DFT results

PBEsol run on Al₇GaTe₄Se₄, 2D sheet (remark: doubtful: the cell and its end members may not have kept one structure) finished: ΔE_mix vs. isostructural 2D Ga₂TeSe and 2D Al₂TeSe = -9.634 meV/atom